Computed values

reaction AlCpI* → Al(Cp)* + I* on Al/Rh-terminated RhAl(110)
functional: harmonic transition-state theory on r2SCAN+rVV10//rev-vdW-DF2
remark: the same calculation in rev-vdW-DF2 missed its lab check on barriers; the barrier may be far too high, as the path may not begin at the reactant's lowest pose
log10 k<sub>fwd</sub> (s⁻¹) at 200 °C: 7.0
log10 k<sub>fwd</sub> (s⁻¹) at 300 °C: 8.3
log10 k<sub>fwd</sub> (s⁻¹) at 400 °C: 9.1
common logarithm of the rate constant of the back reaction in s⁻¹ per site, at 300 °C and unit coverages: 1.7

aluminum-doped TiO<sub>2</sub> anatase (2 Al in place of titanium and 1 vacant oxygen site in 8 formula units), lowest arrangement found, (001) film at +2% biaxial strain, space group P-1, the ideal anatase cell's axes a ≤ b, single domain at 0 K and fixed strain
functional: DFT-LDA
remark: the same calculation in r2SCAN+rVV10 missed its lab check
average static dielectric constant: 19.8
out-of-plane ε(0): 20.0
static κ along the a axis: 16.2
static κ along the b axis: 23.7
static permittivity ε<sub>c</sub>: 19.5

atomic Ir adsorbed on Ir(111)
functional: rev-vdW-DF2
shortest Ir(adsorbate)–Ir(surface) bond length: 2.45 Å

Si-Sn bond breaking by F⁻(aq) in SiGeSn modeled as a SiF<sub>3</sub>-SnH<sub>3</sub> cluster, 3 additional explicit water molecules, 1 M etchant, associative mechanism
functional: DLPNO-CCSD(T)/CBS//B3LYP-D4 plus ωB97M-V/SMD solvation
remark: this method missed its lab check; no saddle was found, so a constrained structure stands in for it
first transition-state free energy referenced to the reactants at infinite separation (silicon–fluorine bond formation, 25 °C): 30.9 kJ/mol

Rh(111) with 4.0 F per nm² on its terrace, etch step *RhF + *F → RhF2(g) (the Rh is an adatom, and takes F from the terrace), 0.99 nm² cell
functional: r2SCAN+rVV10
remark: its electronic state is in doubt; r2SCAN+rVV10's magnetism here may be an artefact; the saddle may be that of another motion
ΔZPE of the barrier: 0.00 eV

the gas-phase dissociation CoCl2(OMe2) → CoCl2 + Me2O
functional: PBE0-D3(BJ)//ωB97X-D3(BJ)
remark: not checked against measurements
dissociation energy at 0 K: 0.85 eV

the reaction 2 Rh(CH2CHCH2)(CO)2(g) + 9 AlH(CH3)2(g) → Rh2Al9(s) + 3 C2H2(g) + 4 CO(g) + 2 H2(g) + 9 CH3(g) + 9 CH4(g)
functional: ωB97M-V with measured sublimation enthalpies and rev-vdW-DF2's formation energy of the solid
remark: this method missed its lab check
Δ<sub>r</sub>H(298 K): 8.00 eV

non-crystalline In<sub>2</sub>O<sub>3</sub>, O atom (bonded to 4 In at 2.13 to 2.21 Å), quenched, defect-free, sample ID 2
functional: r²SCAN
remark: such values missed their lab check; a learned potential made the glass; the sign means little, as η is near 1
¹⁷O quadrupolar coupling constant C_Q: -2.12 MHz
quadrupolar asymmetry: 0.92

gas-phase reaction Sb(NiPr2)3 → SbH(NiPr2)2 + iPrN=CMe2
functional: ωB97M(2)//PBE0-D3(BJ)
remark: not checked against measurements
Δ‡H at 298 K (one step): 225.1 kJ/mol

ligand-transfer intermediate in the gas-phase reaction ZrCl<sub>4</sub> + BH<sub>3</sub> → ZrHCl<sub>3</sub> + BH<sub>2</sub>Cl, singlet spin state, old bonds retained alongside the new
functional: ωB97X-D3(BJ)
r(Zr–Cl) of the scissile bond: 2.56 Å
Mayer bond order for the zirconium–chlorine bond that undergoes cleavage in the reaction: 0.51
r(B–H) of the scissile bond: 1.24 Å
Mayer bond order for the boron–hydrogen bond that undergoes cleavage in the reaction: 0.74
Zr–H separation for the bond created by the reaction: 2.17 Å
Mayer bond order (MBO) of the Zr–H bond created during the reaction: 0.22

bare amorphous Al2O3, tetrakis(ethylmethylamido)hafnium adsorbed, 1.11 nm² cell, gas at 10 Pa
functional: transition-state theory on rev-vdW-DF2//r2SCAN+rVV10
remark: this method missed its lab check on desorption; crowded by its periodic images; includes a rearrangement of the surface; one patch of a glass that a learned potential made
lg θ<sub>eq</sub> for molecular adsorption at 250 °C, with no reactions considered: 0.0

gas-phase reaction Al(nBu)Cl2 → AlHCl2 + C4H8, C4H8: 1-butene
functional: ωB97M-V//PBE0-D3(BJ)
remark: not checked against measurements
reaction enthalpy at 298 K: 130.0 kJ/mol
ΔG<sub>r</sub> at 298 K and 1 bar: 80 kJ/mol
ΔG<sub>r</sub> at 500 K and 1 bar: 44 kJ/mol
ΔG<sub>r</sub> at 700 K and 1 bar: 7 kJ/mol

conversion of surface-bound Me-amd and N<sub>2</sub>H<sub>4</sub> into surface-bound HMe-amd and NH<sub>2</sub>NH on ruthenium (10-15), HMe-amd: N,N'-dimethylacetamidine, Me-amd: N,N'-dimethylacetamidinate
functional: r2SCAN+rVV10//rev-vdW-DF2
remark: the same calculation in rev-vdW-DF2 missed its lab check
E<sub>TS</sub> − E<sub>IS</sub>, with the reactants adsorbed separately as the initial state: 1.00 eV

gas-phase reaction ZnCl(OtBu) → Zn(OtBu) + Cl
functional: ωB97M-V//PBE0-D3(BJ)
BDE at 298 K: 441.1 kJ/mol
ΔG<sub>r</sub> at 298 K and 1 bar: 402 kJ/mol
ΔG<sub>r</sub> at 500 K and 1 bar: 374 kJ/mol
ΔG<sub>r</sub> at 700 K and 1 bar: 346 kJ/mol

O-site-doped ZnO (P63mc, [F]/([F]+[O]) = 2.78%, N_F = 1.2×10²¹ cm⁻³), periodically repeated neutral dopants, lattice constants fixed at the undoped r2SCAN values, no SOC
functional: r²SCAN
remark: the same calculation in HSE06 missed its lab check
optical bandgap increase with E<sub>F</sub> raised rigidly in the undoped host bands to give the same electron count: 1.353 eV
optical mass for the same number of electrons added to the frozen bands of the undoped host: 0.470 m₀
unscreened Drude plasma frequency of the pure host with equivalent rigid-band electron doping: 1.86 eV

otherwise H-covered Ge/Si(001)-(2×1) with 1 ML Ge, reaction Cl* + H* → HCl(g) (recombinative desorption; both atoms leave one Ge atom) with both atoms from the first of two neighbouring top atoms that aren't dimerised (GeH-Cl and GeH-H), lateral cell area of 2.36 nm²
functional: r2SCAN+rVV10
remark: this method missed its lab check on barriers
activation energy barrier (E<sub>a</sub>): 1.86 eV
reverse activation energy from the adsorbed products: 0.61 eV

perovskite-type BaTiO<sub>3</sub> with 2 La and 1 vacancy, both on the Ba sublattice, per 8 formula units, most stable configuration found, fully relaxed, monoclinic Cm, pseudocubic a ≤ b ≤ c
functional: PBEsol on r2SCAN+rVV10 geometries
remark: not checked against measurements
mean Born effective charge Z*<sub>aa</sub> of La: 4.36 e
mean Born charge of lanthanum in the b direction: 4.16 e
mean lanthanum Born dynamical charge along c: 4.16 e
mean Born effective charge Z*<sub>aa</sub> of Ba: 2.75 e
mean Born charge of barium in the b direction: 2.80 e
mean barium Born dynamical charge along c: 2.80 e

gaseous GaEtCl, name: chloro(ethyl)gallium
functional: r2SCAN-D4//ωB97X-D3(BJ)
remark: not checked against measurements
vertical IE: 7.88 eV
adiabatic ionization energy: 6.96 eV
vertical first electron affinity: 1.21 eV
AEA: 1.72 eV
vertical detachment energy (VDE) of the anion: 2.04 eV

periodic bulk crystal of MgF<sub>2</sub> (space group P42/mnm), etch reaction MgF2(s) + NH3(g) → MgF2(NH3)(g)
functional: rev-vdW-DF2//r2SCAN+rVV10
remark: only r2SCAN+rVV10 has a lab check's verdict
total reaction energy per atom removed: 2.65 eV

Cu (fcc) sigma-3 (112)[1-10] symmetric tilt grain boundary containing Si, A = 0.63 nm² per solute
functional: GGA-PBEsol
remark: only its sign in r2SCAN was checked against measurements
effect of solute on work of separation, per solute atom, Rice-Wang (positive = cohesion-enhancing, negative = embrittling), without solute rearrangement to other surface sites: -0.22 eV

MoO(C<sub>6</sub>H<sub>6</sub>)* → Mo(C<sub>6</sub>H<sub>6</sub>)* + O* on Mo(110)
functional: harmonic transition-state theory on optB88-vdW//rev-vdW-DF2
remark: the same calculation in rev-vdW-DF2 missed its lab check on barriers; the saddle has no imaginary mode on a rigid slab; the barrier may be too low, as DFT didn't follow the whole path
log10 k<sub>fwd</sub> (s⁻¹) at 200 °C: 4.0
log10 k<sub>fwd</sub> (s⁻¹) at 300 °C: 5.5
log10 k<sub>fwd</sub> (s⁻¹) at 400 °C: 6.6
common logarithm of the rate constant of the back reaction in s⁻¹ per site, at 300 °C and unit coverages: 3.7

β-Si3N4 (space group P63/m), N on Si's site, charge 0, C1 symmetry, local vibrational mode: the highest of 3 found about its light atoms, mostly of atoms other than the defect's N, in a phonon gap
functional: PBEsol at r2SCAN's lattice
remark: its lab check passed, but had no case like this; further local modes may be missing
ω<sub>harm</sub>: 832 cm^-1

Os grown pseudomorphically on V(110)
functional: RPBE
remark: the same calculation in r2SCAN+rVV10 missed its lab check on wetting
energy per atom to add ML 1, referenced to strain-free bulk metal (negative if wetting): -0.19 eV
energy per atom to add ML 2, referenced to strain-free bulk metal: 0.77 eV
energy per atom to add ML 3, referenced to strain-free bulk metal: 0.42 eV
excess surface energy of the monolayer-covered substrate over the bare substrate, bulk-metal reference: -0.47 J/m²
monolayer binding energy per adatom, relative to atoms in vacuum, for the first ML (> 0 if bound): 7.79 eV
overlayer-to-subsurface energy difference per atom, E<sub>sub</sub> − E<sub>surf</sub>, for the first ML capped by one substrate layer: 0.06 eV

tetragonal (P42/nmc) HfO2 with Er on 6.25% of the cation sites and compensating vacancies on 1.56% of the O sites, clamped to the polar phase's (111) plane at +2% biaxial strain, in its own lowest orientation, one quasi-random Hf30Er2O63 cell
functional: r2SCAN+rVV10
remark: not checked against measurements; the tetragonal cell is distorted, and is tetragonal only on average
minimum pseudocubic lattice parameter: 5.090 Å
pseudocubic lattice parameter b<sub>pc</sub>, with a<sub>pc</sub> ≤ b<sub>pc</sub> ≤ c<sub>pc</sub>: 5.103 Å
largest of the three pseudocubic cell lengths: 5.201 Å